Computed values

Task: estimate the DFT-PBE result for orthorhombic Ho2CoGeSi3 (space group Cmcm, No. 63).
Answer: ΔE_f -0.55 eV atom⁻¹

Task: estimate the DFT-PBEsol result for tetragonal MoNi (space group P4/mmm, No. 123).
Answer: ΔE_f -0.01 eV atom⁻¹

Task: estimate the DFT-PBEsol result for orthorhombic V2SiGe (space group Pmmm, No. 47).
Answer: ΔE_f -0.26 eV atom⁻¹

Q: What does revPBE give for orthorhombic tantalum(V) oxide (Ta2O5) (space group Pbam, No. 55) (remark: doubtful: it includes the strain energy of another functional's geometry)?
A: The ΔE_f is -2.62 eV atom⁻¹.
In experiments on Ta2O5 (phase not stated), the formation enthalpy is -2062 kJ/mol.